An O atom (bonded to 3 In; 3.11 Å from the defect) at an O vacancy holding two H (charge +2; as one H on metal and a hydroxyl; the missing O was bonded to 2 In and 1 Ga; nearest metals Ga at 1.9 Å, In at 2.2 Å, In at 2.2 Å, In at 3.4 Å and In at 3.7 Å) in amorphous In-Ga oxide (In:Ga = 2:1) was studied in LAK on r2SCAN geometries (remark: such values missed their lab check; a learned potential made the glass), where its C_Q (e²qQ/h) of ¹⁷O equals 3.09 MHz.
Within r²SCAN, an O atom (bonded to 1 Ga and 2 Zn; to 1 Ga and 3 Zn without the defect; 1.68 Å from the defect) at interstitial H (charge +1; as a hydroxyl; nearest metals Zn at 2.5 Å, Ga at 2.7 Å, In at 2.8 Å, Zn at 3.0 Å and Zn at 3.1 Å) in amorphous multicomponent oxide with In, Ga and Zn cations in a mole ratio of 1:3:6 (remark: such values missed their lab check; a learned potential made the glass) is found to have a C_Q (e²qQ/h) of ¹⁷O of -2.84 MHz and an EFG asymmetry parameter η of 0.68.
An O atom (bonded to 2 In and 1 Ga; 3.85 Å from the defect) at an O vacancy (charge +2; the missing O was bonded to 2 Ga and 1 Zn; nearest metals Zn at 2.0 Å, Ga at 2.4 Å, Ga at 3.0 Å, Zn at 3.5 Å and In at 3.6 Å) in amorphous multicomponent oxide with In, Ga and Zn cations in a mole ratio of 1:4:1 was studied in HSE06 on r2SCAN geometries (remark: such values missed their lab check; a learned potential made the glass), where its C_Q (e²qQ/h) of ¹⁷O equals 5.87 MHz.
Within r²SCAN, an O atom (bonded to 1 In, 1 Ga and 1 Zn at 1.80 to 2.10 Å) (the lower in coupling of 2 such) in amorphous In-Ga-Zn oxide (In:Ga:Zn = 1:1:2) (defect-free, quenched sample 8) (remark: such values missed their lab check; a learned potential made the glass) is found to have a C_Q (e²qQ/h) of ¹⁷O of 4.43 MHz and an EFG asymmetry parameter η of 0.47.
Within HSE06 on r2SCAN geometries, an O atom (bonded to 2 In and 2 Ga; 2.38 Å from the defect) at an O vacancy holding one H (charge -1; as H on metal; the missing O was bonded to 1 In, 1 Ga and 1 Zn; nearest metals Zn at 1.5 Å, Ga at 1.8 Å, In at 2.0 Å, Ga at 2.7 Å and Zn at 3.5 Å) in amorphous multicomponent oxide with In, Ga and Zn cations in a mole ratio of 2:1:1 (remark: such values missed their lab check; a learned potential made the glass; the structure isn't a minimum in HSE06; it may ionize in a larger cell; metals trap two of the electrons, and in HSE06 such forms are almost never as stable as charge +1) is found to have a C_Q (e²qQ/h) of ¹⁷O of 1.47 MHz.
Within HSE06 on r2SCAN geometries, an O atom (bonded to 1 Ga and 3 Zn at 1.88 to 2.34 Å) in amorphous gallium-zinc oxide (1:5 Ga:Zn) (defect-free, melt-quenched sample 4) (remark: such values missed their lab check; a learned potential made the glass; the sign means little, as η is near 1) is found to have a C_Q (e²qQ/h) of ¹⁷O of 3.43 MHz.
Within LAK on r2SCAN geometries, an O atom (bonded to 1 In, 1 Ga and 2 Zn; 3.46 Å from the defect) at an O vacancy holding one H (charge -1; as H on metal; the missing O was bonded to 2 In and 1 Zn; nearest metals In at 1.8 Å, In at 1.9 Å, Zn at 2.2 Å, Ga at 2.8 Å and Ga at 3.0 Å) in amorphous InGaZnO4 (remark: such values missed their lab check; a learned potential made the glass; the structure isn't a minimum in HSE06; it may ionize in a larger cell; metals trap two of the electrons, and in HSE06 such forms are almost never as stable as charge +1) is found to have a C_Q (e²qQ/h) of ¹⁷O of 2.40 MHz.
An O atom (bonded to 3 In and 1 Zn at 2.09 to 2.21 Å) in amorphous indium-zinc oxide (2:1 In:Zn) (defect-free, melt-quenched sample 5) was studied in HSE06 on r2SCAN geometries (remark: such values missed their lab check; a learned potential made the glass), where its C_Q (e²qQ/h) of ¹⁷O equals 2.66 MHz.
An O atom (neighbours Zn at 1.97 Å (which has 4 O), In at 2.10 Å (6 O), In at 2.19 Å (4 O), In at 2.42 Å (7 O); 3.58 Å from the defect) at an O vacancy (charge 0; the missing O was bonded to 3 In and 1 Ga; nearest metals In at 1.9 Å, In at 2.1 Å, In at 2.3 Å, Ga at 2.9 Å and Zn at 3.3 Å) in amorphous multicomponent oxide with In, Ga and Zn cations in a mole ratio of 3:1:2 was studied in r²SCAN (remark: such values missed their lab check; a learned potential made the glass), where its C_Q (e²qQ/h) of ¹⁷O equals 2.29 MHz and its EFG asymmetry parameter η equals 0.49.
An O atom (bonded to 3 Ga; 3.00 Å from the defect) at an O vacancy holding one H (charge -1; as H on metal; the missing O was bonded to 1 In and 2 Ga; nearest metals Ga at 1.8 Å, In at 2.1 Å, Ga at 2.1 Å, Ga at 3.4 Å and Ga at 3.6 Å) in amorphous In-Ga oxide (In:Ga = 1:5) was studied in HSE06 on r2SCAN geometries (remark: such values missed their lab check; a learned potential made the glass; metals trap two of the electrons, and in HSE06 such forms are almost never as stable as charge +1), where its C_Q (e²qQ/h) of ¹⁷O equals 4.64 MHz.
Within HSE06 on r2SCAN geometries, an O atom (bonded to 3 Ga; 2.81 Å from the defect) at an O vacancy with one H 3.0 Å away (charge -1; as H on metal; the missing O was bonded to 3 Ga; the metals nearest to the vacant site are Ga at 1.0 Å, Ga at 1.8 Å, Ga at 2.5 Å, Ga at 3.0 Å and Ga at 3.2 Å) in amorphous Ga2O3 (remark: such values missed their lab check; a learned potential made the glass; metals trap two of the electrons; includes a lasting rearrangement of the glass) is found to have a C_Q (e²qQ/h) of ¹⁷O of 7.21 MHz.
An O atom (bonded to 2 Ga and 2 Zn; 3.12 Å from the defect) (the lower in coupling of 2 such) at an O vacancy holding two H (charge 0; as two H on metals; the missing O was bonded to 2 Ga and 1 Zn; nearest metals Ga at 1.8 Å, Ga at 1.9 Å, Zn at 2.4 Å, Zn at 2.6 Å and Ga at 3.4 Å) in amorphous gallium-zinc oxide (1:1 Ga:Zn) was studied in r²SCAN (remark: such values missed their lab check; a learned potential made the glass; includes a lasting rearrangement of the glass; the sign means little, as η is near 1), where its C_Q (e²qQ/h) of ¹⁷O equals -2.92 MHz and its EFG asymmetry parameter η equals 0.92.
Within LAK on r2SCAN geometries, an O atom (bonded to 3 In; 3.65 Å from the defect) at interstitial H (charge +1; as a hydroxyl; nearest metals In at 2.6 Å, Zn at 2.7 Å, In at 2.8 Å, In at 2.8 Å and Ga at 2.9 Å) in amorphous multicomponent oxide with In, Ga and Zn cations in a mole ratio of 5:1:6 (remark: such values missed their lab check; a learned potential made the glass) is found to have a C_Q (e²qQ/h) of ¹⁷O of 4.49 MHz.
An O atom (bonded to 1 In and 2 Ga; 3.31 Å from the defect) (the lower in coupling of 2 such) at interstitial H (charge -1; as a hydroxyl; nearest metals Ga at 2.4 Å, Ga at 2.5 Å, In at 2.6 Å, Ga at 2.8 Å and In at 3.2 Å) in amorphous In-Ga-Zn oxide (In:Ga:Zn = 2:3:1) was studied in r²SCAN (remark: such values missed their lab check; a learned potential made the glass; the structure isn't a minimum in HSE06; metals trap two of the electrons, and in HSE06 such forms are almost never as stable as charge +1), where its C_Q (e²qQ/h) of ¹⁷O equals 5.11 MHz and its EFG asymmetry parameter η equals 0.56.
An O atom (bonded to 3 In and 1 Ga at 1.92 to 2.34 Å) in amorphous multicomponent oxide with In, Ga and Zn cations in a mole ratio of 4:1:1 (defect-free, melt-quenched sample 6) was studied in HSE06 on r2SCAN geometries (remark: such values missed their lab check; a learned potential made the glass; the sign means little, as η is near 1), where its C_Q (e²qQ/h) of ¹⁷O equals 1.90 MHz.
Within HSE06 on r2SCAN geometries, an O atom (bonded to 2 In and 2 Zn at 1.92 to 2.27 Å) in amorphous multicomponent oxide with In, Ga and Zn cations in a mole ratio of 1:1:4 (defect-free, melt-quenched sample 5) (remark: such values missed their lab check; a learned potential made the glass; the sign means little, as η is near 1) is found to have a C_Q (e²qQ/h) of ¹⁷O of 3.09 MHz.
An O atom (bonded to 2 In and 1 Ga; 2.63 Å from the defect) at an O vacancy (charge +2; the missing O was bonded to 2 Ga; nearest metals Ga at 1.6 Å, Ga at 2.7 Å, Zn at 2.8 Å, Ga at 3.1 Å and In at 3.5 Å) in amorphous In-Ga-Zn oxide (In:Ga:Zn = 1:3:2) was studied in HSE06 on r2SCAN geometries (remark: such values missed their lab check; a learned potential made the glass; includes a lasting rearrangement of the glass), where its C_Q (e²qQ/h) of ¹⁷O equals 5.66 MHz.
An O atom (bonded to 2 In and 1 Zn at 1.94 to 2.08 Å) in amorphous In-Ga-Zn oxide (In:Ga:Zn = 3:2:1) (defect-free, quenched sample 4) was studied in HSE06 on r2SCAN geometries (remark: such values missed their lab check; a learned potential made the glass), where its C_Q (e²qQ/h) of ¹⁷O equals 6.03 MHz.
An O atom (neighbours Ga at 1.85 Å (which has 4 O), In at 2.11 Å (6 O), In at 2.19 Å (4 O); 2.78 Å from the defect) at interstitial H (charge -1; as H on metal; nearest metals In at 1.8 Å, In at 1.9 Å, In at 3.1 Å, In at 3.3 Å and Ga at 3.4 Å) in amorphous multicomponent oxide with In, Ga and Zn cations in a mole ratio of 3:1:1 was studied in r²SCAN (remark: such values missed their lab check; a learned potential made the glass; usually not the lowest form at this charge), where its C_Q (e²qQ/h) of ¹⁷O equals -4.47 MHz and its EFG asymmetry parameter η equals 0.88.
An O atom (bonded to 1 In and 3 Ga at 1.88 to 2.25 Å) in amorphous In-Ga oxide (In:Ga = 1:1) (defect-free, quenched sample 6) was studied in HSE06 on r2SCAN geometries (remark: such values missed their lab check; a learned potential made the glass), where its C_Q (e²qQ/h) of ¹⁷O equals 2.88 MHz.
Within HSE06 on r2SCAN geometries, an O atom (neighbours Zn at 1.91 Å (which has 4 O), Zn at 1.92 Å (4 O), Zn at 1.99 Å (4 O), Zn at 2.05 Å (4 O); 3.51 Å from the defect) at an O vacancy holding one H (charge +1; as H on metal; the missing O was bonded to 1 Ga and 3 Zn; nearest metals Ga at 1.8 Å, Zn at 2.0 Å, Zn at 2.3 Å, Zn at 3.1 Å and Ga at 3.4 Å) in amorphous gallium-zinc oxide (1:2 Ga:Zn) (remark: such values missed their lab check; a learned potential made the glass; includes a lasting rearrangement of the glass) is found to have a C_Q (e²qQ/h) of ¹⁷O of 1.85 MHz and an EFG asymmetry parameter η of 0.75.
Within LAK on r2SCAN geometries, an O atom (bonded to 2 In and 2 Zn; 3.79 Å from the defect) at an O vacancy (charge 0; the missing O was bonded to 2 In and 2 Zn; nearest metals Zn at 1.4 Å, In at 1.8 Å, Zn at 1.9 Å, In at 2.5 Å and In at 3.5 Å) in amorphous multicomponent oxide with In, Ga and Zn cations in a mole ratio of 2:1:3 (remark: such values missed their lab check; a learned potential made the glass) is found to have a C_Q (e²qQ/h) of ¹⁷O of 2.42 MHz.
An O atom (bonded to 2 In, 1 Ga and 1 Zn at 2.01 to 2.23 Å) in amorphous In-Ga-Zn oxide (In:Ga:Zn = 1:2:1) (defect-free, quenched sample 7) was studied in HSE06 on r2SCAN geometries (remark: such values missed their lab check; a learned potential made the glass), where its C_Q (e²qQ/h) of ¹⁷O equals -2.16 MHz.
Within LAK on r2SCAN geometries, an O atom (bonded to 2 In and 2 Zn; 3.79 Å from the defect) at interstitial H (charge +1; as a hydroxyl; nearest metals Zn at 2.2 Å, Zn at 2.5 Å, In at 2.6 Å, In at 2.6 Å and In at 2.8 Å) in amorphous indium-zinc oxide (1:2 In:Zn) (remark: such values missed their lab check; a learned potential made the glass) is found to have a C_Q (e²qQ/h) of ¹⁷O of 2.95 MHz.
Within LAK on r2SCAN geometries, an O atom (bonded to 3 Ga; 3.45 Å from the defect) at an O vacancy with two H 2.7 and 4.2 Å away (charge +2; as one H on metal and a hydroxyl; the missing O was bonded to 3 Ga; the metals nearest to the vacant site are Ga at 2.0 Å, Ga at 2.1 Å, Ga at 2.4 Å, Ga at 2.8 Å and Ga at 3.4 Å) in amorphous Ga-Zn oxide (Ga:Zn = 5:1) (remark: such values missed their lab check; a learned potential made the glass) is found to have a C_Q (e²qQ/h) of ¹⁷O of 5.37 MHz.
An O atom (of a hydroxyl; neighbours Ga at 1.93 Å (which has 5 O), Ga at 2.09 Å (4 O); H at 0.973 Å; 0.97 Å from the defect) at interstitial H (charge -1; as a hydroxyl; nearest metals Ga at 2.4 Å, Ga at 2.5 Å, Ga at 2.6 Å, Ga at 2.8 Å and Zn at 3.0 Å) in amorphous gallium-zinc oxide (2:1 Ga:Zn) was studied in r²SCAN (remark: such values missed their lab check; a learned potential made the glass; metals trap two of the electrons; includes a lasting rearrangement of the glass), where its C_Q (e²qQ/h) of ¹⁷O equals -5.67 MHz and its EFG asymmetry parameter η equals 0.46.
Within LAK on r2SCAN geometries, an O atom (bonded to 2 In and 1 Zn; 3.56 Å from the defect) at interstitial H (charge -1; as a hydroxyl; nearest metals Zn at 2.2 Å, In at 2.4 Å, In at 2.5 Å, In at 2.7 Å and In at 3.1 Å) in amorphous In-Zn oxide (In:Zn = 5:1) (remark: such values missed their lab check; a learned potential made the glass; the structure isn't a minimum in HSE06; it may ionize in a larger cell; metals trap two of the electrons, and in HSE06 such forms are almost never as stable as charge +1; includes a lasting rearrangement of the glass) is found to have a C_Q (e²qQ/h) of ¹⁷O of 5.07 MHz.
Within HSE06 on r2SCAN geometries, an O atom (bonded to 2 In and 2 Ga; 3.88 Å from the defect) at an O vacancy holding one H (charge +1; as H on metal; the missing O was bonded to 3 In and 1 Ga; nearest metals Ga at 1.9 Å, In at 2.1 Å, In at 2.3 Å, In at 2.7 Å and In at 3.6 Å) in amorphous indium-gallium oxide (1:2 In:Ga) (remark: such values missed their lab check; a learned potential made the glass; the sign means little, as η is near 1) is found to have a C_Q (e²qQ/h) of ¹⁷O of 2.93 MHz.
An O atom (of a hydroxyl; neighbours Ga at 2.05 Å (which has 6 O), In at 2.15 Å (6 O); H at 0.973 Å; 0.97 Å from the defect) at interstitial H (charge +1; as a hydroxyl; nearest metals Ga at 2.2 Å, In at 2.6 Å, In at 3.0 Å, Ga at 3.1 Å and In at 3.2 Å) in amorphous indium-gallium oxide (3:1 In:Ga) was studied in r²SCAN (remark: such values missed their lab check; a learned potential made the glass; the sign means little, as η is near 1), where its C_Q (e²qQ/h) of ¹⁷O equals 5.95 MHz and its EFG asymmetry parameter η equals 0.94.
Within LAK on r2SCAN geometries, an O atom (bonded to 3 In and 1 Zn; 2.75 Å from the defect) at interstitial H (charge -1; as H on metal; nearest metals Zn at 1.9 Å, Ga at 2.0 Å, In at 2.1 Å, In at 3.1 Å and In at 3.1 Å) in amorphous multicomponent oxide with In, Ga and Zn cations in a mole ratio of 10:1:1 (remark: such values missed their lab check; a learned potential made the glass; usually not the lowest form at this charge) is found to have a C_Q (e²qQ/h) of ¹⁷O of 3.66 MHz.